Calculated properties

| crystal | symmetry | case | method | remark | result |
|---|---|---|---|---|---|
| Ba5Ti2Re2O13 | Cmcm, #63 | - | r²SCAN | - | highest magnetic moment on any atom 1.26 Bohr magnetons; saturation magnetization 0.00 T; energy advantage of parallel spin alignment over the best alternative arrangement -156 meV per magnetic atom |
| Y3NiBS7 | P63, #173 | - | HSE06 | - | calculated minimum direct band gap 2.84 eV |
| Zn3HfPN5 | Pmmn | - | r²SCAN+rVV10 | - | mean atomic volume 12.0 A^3/atom |
| AlC | P-3, #147 | - | r²SCAN+rVV10 | - | E_f -0.03 eV atom⁻¹ |
| CaMo3P | R-3m, #166 | - | r²SCAN | - | crystallographic density D_x 6.36 g cm⁻³; energy above the convex hull of competing phases 106 meV/atom; cohesive energy E_c 4.91 eV atom⁻¹; DOS at the Fermi level 0.39 per eV per atom |
| AuAlSi2 | R-3m, #166 | - | r²SCAN | - | mean atomic volume 19.2 A^3/atom |
| SiOS | I212121 | - | derived from diffusion Monte Carlo on cohesion (with LDA's fixed nodes) and from the RPA on formation and cohesion (on r²SCAN's orbitals) | - | RPA underestimation of the cohesive energy 0.24 eV atom⁻¹ |
| CrNbO5 | P21/m, #11 | - | r²SCAN+U+rVV10 | - | crystallographic density D_x 4.08 g cm⁻³; energy above the convex hull of competing phases 84 meV/atom |
| LiTaNb2N4 | Pmma | - | r²SCAN | - | E_f -1.37 eV atom⁻¹ |
| MgAu2S2 | P3121, #152 | - | r²SCAN+rVV10 | - | E_f -0.65 eV atom⁻¹ |
| TaSiO4 | P1, #1 | - | r²SCAN | - | E_f -2.91 eV atom⁻¹ |
| Pt2WO5 | Cm, #8 | - | r²SCAN | the magnetic order is undecided | highest magnetic moment on any atom 0.35 Bohr magnetons; saturation magnetization 0.01 T; magnitude of the spin polarization at the Fermi level 1 %; energy advantage of parallel spin alignment over the best alternative arrangement -13 meV per magnetic atom |
| Be2SiON2 | Pmc21, #26 | - | HSE06 | - | calculated minimum direct band gap 7.39 eV |
| YSc2Ge | Pnma, #62 | - | r²SCAN | - | E_f -0.61 eV atom⁻¹ |
| NiIr2O5 | C2/m, #12 | - | r²SCAN+U | - | calculated band gap E_g 0.08 eV |
| CoSb2Te5 | P-1, #2 | - | r²SCAN+rVV10 | - | E_f -0.12 eV atom⁻¹ |
| Lu2Fe3Co4B3 | P6/mmm | (10-12) surface | r²SCAN | - | surface formation energy 2.55 J m⁻² |
| Mn2Pd2Al | I4/mmm | - | r²SCAN | - | shear modulus μ 51 GPa; E 134 GPa |
| TlCu3Ti2S5 | P-6m2 | - | r²SCAN | the magnetic order is undecided | highest magnetic moment on any atom 0.85 Bohr magnetons; saturation magnetization 0.13 T; magnitude of the spin polarization at the Fermi level 58 %; energy advantage of parallel spin alignment over the best alternative arrangement 1 meV per magnetic atom |
| PbGeTe2 | Fd-3m, #227 | - | r²SCAN+rVV10 | - | net magnetic moment μ 0.00 μ_B/atom |
| Ti7FeC6N2 | Fm-3m, #225 | - | r²SCAN | - | highest magnetic moment on any atom 1.66 Bohr magnetons; saturation magnetization 0.00 T; magnitude of the spin polarization at the Fermi level 0.00 %; energy advantage of parallel spin alignment over the best alternative arrangement -44 meV per magnetic atom |
| Ta3W | Immm, #71 | (114) surface plane | r²SCAN | - | E_vac − E_F 4.18 eV |
| Zn3VO5 | P-1, #2 | - | r²SCAN+U+rVV10 | - | E_f -1.89 eV atom⁻¹ |
| CaBi2SnO8 | C2/m, #12 | - | r²SCAN | - | net magnetic moment μ 0.00 μ_B/atom |
| Ag2SiO3(O2) | P21, #4 | - | r²SCAN | - | mean atomic volume 12.8 A^3/atom |
| Na2PdTe2 | Cmc21, #36 | - | r²SCAN+rVV10 | - | net magnetic moment μ 0.00 μ_B/atom |
| CdGaAsO | P-3, #147 | - | r²SCAN+rVV10 | - | E_f -0.94 eV atom⁻¹ |
| MnCrF7 | C2221, #20 | - | r²SCAN+U+rVV10 | - | crystallographic density D_x 4.03 g cm⁻³; energy above the convex hull of competing phases 13 meV/atom |
| Ga2Te3 | Imm2 | (110) surface | r²SCAN | - | surface formation energy 0.28 J m⁻² |
| Ti11B18C2 | R-3m, #166 | - | r²SCAN | - | shear modulus μ 256.2 GPa; E 578 GPa |
| Cr2GaGe | Pmm2, #25 | - | r²SCAN | - | highest magnetic moment on any atom 3.40 Bohr magnetons; saturation magnetization 0.01 T; magnitude of the spin polarization at the Fermi level 17 % |
| Cs2LiMgInSn3 | C2/m, #12 | - | r²SCAN | - | crystallographic density D_x 4.04 g cm⁻³; energy above the convex hull of competing phases 68 meV/atom; cohesive energy E_c 2.39 eV atom⁻¹ |